First-principles data

B3LYP-D4/C-PCM with no outer waters predicts that [Bi(OH)4]⁻(aq) (seesaw geometry, singlet state) has a highest harmonic wavenumber of 3785 cm-1.
B3LYP-D4/C-PCM with no outer waters gives [Ru(CH4N2S)(H2O)5]³⁺ dissolved in water (octahedral, doublet, ligand bound by 1 S; ligand, in any protonation state: thiourea) a highest harmonic wavenumber of 3789 cm-1.
B3LYP-D4/C-PCM with no outer waters gives [VCl(OH)3(H2O)]⁻(aq) (trigonal bipyramidal, triplet) a highest harmonic wavenumber of 3821 cm-1.
B3LYP-D4/C-PCM with no outer waters gives aqueous [In(C6H15NO3)(H2O)3]³⁺ (capped octahedral, singlet, ligand bound by 3 alcohol OH and 1 amine N, protonated at coordinated alcohol O ×3; ligand, in any protonation state: triethanolamine) a highest harmonic wavenumber of 3804 cm-1.
B3LYP-D4/C-PCM with no outer waters predicts that [Sn(NH3)2(OH)(H2O)]⁺(aq) (distorted seesaw, singlet) has a highest harmonic wavenumber of 3838 cm-1.
B3LYP-D4/C-PCM with no outer waters predicts that aqueous [SnCl2(OH)2]²⁻ (seesaw, singlet) has a highest harmonic wavenumber of 3752 cm-1.
B3LYP-D4/C-PCM with no outer waters gives the singly charged C2H3N4 anion in the aqueous phase (singlet; ligand, in any protonation state: 3-amino-1,2,4-triazole) a highest harmonic wavenumber of 3628 cm-1.
B3LYP-D4/C-PCM with no outer waters gives the [SnCl4(OH)2]²⁻ dianion in the aqueous phase (octahedrally coordinated, singlet spin state) a highest harmonic wavenumber of 3766 cm-1.
B3LYP-D4/C-PCM with no outer waters gives [Bi(OH)2(H2O)4]⁺(aq) (roughly octahedral, singlet) a highest harmonic wavenumber of 3847 cm-1.
B3LYP-D4/C-PCM with no outer waters gives [CoF4(H2O)2]⁻(aq) (octahedrally coordinated, singlet spin state) a highest harmonic wavenumber of 3778 cm-1.
B3LYP-D4/C-PCM with no outer waters gives aqueous-phase [Ru(C2H4NO2)(H2O)4]2+ (octahedral, doublet, ligand bound by 1 amine N and 1 carboxyl O; ligand, in any protonation state: glycinate) a highest harmonic wavenumber of 3792 cm-1.
B3LYP-D4/C-PCM with no outer waters gives aqueous [TiO(OH)4]²⁻ (distorted square pyramidal, singlet) a highest harmonic wavenumber of 3808 cm-1.
B3LYP-D4/C-PCM with no outer waters gives aqueous [GaCl6]³⁻ (octahedral, singlet) a highest harmonic wavenumber of 247 cm-1.
B3LYP-D4/C-PCM with no outer waters predicts that [Cu(NO3)2(H2O)2]⁻(aq) (tetrahedral, singlet, ligand bound by 2 O; ligand, in any protonation state: nitrate) has a highest harmonic wavenumber of 3807 cm-1.
B3LYP-D4/C-PCM with no outer waters predicts that aqueous-phase [Au(NH3)2(OH)(H2O)]2+ (square-planar geometry, singlet state) has a highest harmonic wavenumber of 3740 cm-1.
B3LYP-D4/C-PCM with no outer waters gives the singly charged C3H3N2 anion in the aqueous phase (singlet; ligand, in any protonation state: pyrazole) a highest harmonic wavenumber of 3231 cm-1.
B3LYP-D4/C-PCM with no outer waters gives [CrF4(H2O)2]⁻(aq) (octahedral, S = 3/2) a highest harmonic wavenumber of 3818 cm-1.
B3LYP-D4/C-PCM with no outer waters predicts that the [Pb(C2H4O7P2)(H2O)]²⁻ dianion in the aqueous phase (distorted pyramidal, with the ion at the apex, singlet, ligand bound by 3 phosphoryl O, protonated at alcohol O; ligand, in any protonation state: 1-hydroxyethane-1,1-diphosphonate) has a highest harmonic wavenumber of 3806 cm-1.
B3LYP-D4/C-PCM with no outer waters gives [NbOCl(OH)3(H2O)]⁻(aq) (six-coordinate, distorted octahedral, singlet spin state) a highest harmonic wavenumber of 3825 cm-1.
B3LYP-D4/C-PCM with no outer waters predicts that aqueous [VO(OH)(H2O)4]⁺ (distorted octahedral, doublet) has a highest harmonic wavenumber of 3830 cm-1.
B3LYP-D4/C-PCM with no outer waters gives the water-solvated [Ga(HO2)3(H2O)2] complex (trigonal bipyramidal, singlet, ligand bound by 3 O, protonated at O ×3; ligand, in any protonation state: peroxide) a highest harmonic wavenumber of 3776 cm-1.
B3LYP-D4/C-PCM with no outer waters predicts that aqueous [Mn(C3H4N2)(H2O)5]²⁺ (octahedral, sextet, ligand bound by 1 ring N, protonated at ring N; ligand, in any protonation state: pyrazole) has a highest harmonic wavenumber of 3831 cm-1.
B3LYP-D4/C-PCM with no outer waters gives aqueous-phase [Ga(NCS)(H2O)5]2+ (octahedral, singlet, ligand bound by 1 N; ligand, in any protonation state: thiocyanate) a highest harmonic wavenumber of 3791 cm-1.
B3LYP-D4/C-PCM with no outer waters gives [Bi(NH3)6(H2O)]³⁺ dissolved in water (capped octahedral, singlet) a highest harmonic wavenumber of 3838 cm-1.